coherent, periodic (001) multilayer of perovskite-phase BaTiO3 and BaSnO3, alternating 2 and 2 cation planes, zero stress by DFT-PBEsol (remark: not checked against measurements) → energy relative to 0.5 perovskite BaTiO3 + 0.5 perovskite BaSnO3 10.0 meV per formula unit